## α-cristobalite SiO$_2$(101) slab terminated by 4.9 single Si–OH groups per nm² of surface, etch step (*O)SiF3 + HCOOH(g) → *OH + SiF3(OCHO)(g) (HCOOH breaking the last Si-O back bond; once the site has reacted with 2 HF), 1.63 nm² slab model
r2SCAN+rVV10 results
remark: the saddle covers only a later part of the step; the saddle may be that of another motion; charges from the smooth valence density
Bader effective charge of the reacting Si atom at the reaction's saddle point: 3.27 e
Bader effective charge of the reacting H atom at the reaction's saddle point: 0.69 e